SiCl-precovered (5.4 nm⁻²), Si-terminated CoSi$_2$(111) with adsorbed SiH$_3$Cl, simulation cell of 1.12 nm² in the surface plane; rev-vdW-DF2; Bader net charge Q$_{ads}$: -0.03 e; adsorption-induced work function change: 0.00 eV; ω$_{max}$ of the adsorbate (harmonic): 2185 cm^-1
amorphous In-Ga-Zn oxide (In:Ga:Zn = 5:1:6), In atom (bonded to 5 O; 3.66 Å from the defect) at an O vacancy holding two H (charge +2; as one H on metal and a hydroxyl; the missing O was bonded to 3 In; nearest metals In at 2.0 Å, In at 2.3 Å, In at 2.6 Å, In at 2.9 Å and In at 3.3 Å); r²SCAN (remark: such values missed their lab check, which had only other elements; a learned potential made the glass); ¹¹⁵In NMR quadrupolar coupling parameter C_Q: -225 MHz; quadrupolar asymmetry parameter η$_Q$: 0.74
gas-phase dissociation MoCl4(NEt2)⁻ → MoCl4 + NEt2⁻; ωB97M-V//ωB97X-D3(BJ) (remark: not checked against measurements); E$_{diss}$ at 0 K: 4.79 eV
SiO$_2$ (amorphous, F coverage 4.1 nm⁻²), etch step (*O)SiF3 + CF4(g) → *OCF3 + SiF4(g) (CF4 breaking the last Si-O back bond; once the site has reacted with 1 HF), initial d(Si-F) = 1.56, 1.57, 1.57 Å and d(Si-O) = 1.61 Å at the reacting Si, 1.61 Å bond broken, cell area 1.45 nm²; HSE06-D3(BJ)//r2SCAN+rVV10 with a CCSD(T) cluster correction (remark: r2SCAN+rVV10 missed its lab check on barriers; one patch of a glass that a learned potential made; one site of one small amorphous model; the surface is metastable, as it has a lower form); E$_{act}$ (adsorbed reactants → TS): 3.37 eV; ΔE‡ measured from the separated reactants: 3.25 eV; reverse barrier from the adsorbed products: 3.47 eV; ΔE$_{overall}$ (maximum of later-state minus earlier-state energy, incl. desorption): 3.37 eV
single Al adatom on a free-standing pristine 1H-MoS$_2$ monolayer; rev-vdW-DF2 on r2SCAN+rVV10 geometries (remark: not checked against measurements); permeation barrier across the sheet, referenced to the landing site: 3.80 eV
*CH$_2$C(CH$_2$)CHO + *O → *CH$_2$C(CH$_2$)CO + *OH on Ru(10$\bar{1}$1); RPBE//rev-vdW-DF2; ΔE‡ from the separately adsorbed reactants: 1.35 eV
La–Y co-doped polar o-phase HfO$_2$ (Pca2_1) with La on 6.25% and Y on 6.25% of cation sites, compensated by vacancies on 3.12% of O sites, unstressed, one Hf$_{28}$La$_2$Y$_2$O$_{62}$ SQS, uniform polarization inversion, polar → tetragonal → reversed polar; r2SCAN+rVV10 (remark: this method missed its lab check; includes an atom's hop to another site; the tetragonal structure is distorted; real films switch at far lower fields); intrinsic coercive field from max. dE/dP along the path, forward switching: 9.8 MV/cm; ideal coercive field from the steepest point of the switching energy profile, backward: 12.9 MV/cm
an isolated pair of neutral Ru and I atoms, lowest electronic state found, positive if the I end is positive; scalar-relativistic r2SCAN; dipole at 0.8 Å internuclear separation: 2.90 D; dipole at 0.9 Å internuclear separation: 2.51 D; dipole at 1 Å internuclear separation: 1.85 D; dipole at 1.1 Å internuclear separation: 0.53 D; dipole at 1.2 Å internuclear separation: 0.73 D; dipole at 1.3 Å internuclear separation: 0.78 D